Task: estimate the r2SCAN result for the point defect Vac<sub>In</sub><sup>×</sup> (site 2 of 4) in AlIn<sub>2</sub>N<sub>3</sub> in P3m1 (36-atom cell).
Answer: net spin magnetisation per cell 2.999 μB

Task: estimate the TASK result for the point defect Vac<sub>Y</sub><sup>×</sup> (site 2 of 2) in Al<sub>3</sub>In<sub>3</sub>Y<sub>2</sub>N<sub>8</sub> in P-4 (32-atom cell).
Answer: net spin magnetisation per cell 3 μB and maximum spin magnetic moment on a single atom 0.545 μB

Task: estimate the PBEsol result for Ag substituting for Ti in anatase TiO2 in I41/amd (1 in 10).
Answer: net spin magnetisation per cell 1 μB and maximum spin magnetic moment on a single atom 0.315 μB

Q: What does TM give for the point defect Vac<sub>Zn</sub><sup>×</sup> in GaCr<sub>3</sub>Zn<sub>2</sub>Se<sub>8</sub> in R-3m (28-atom cell) (remark: not the ground state; doubtful: the moment doesn't fit the electron count, so bands are partly filled on this k-mesh)?
A: The net spin magnetisation per cell is 16.41 μB and the maximum spin magnetic moment on a single atom is 2.946 μB.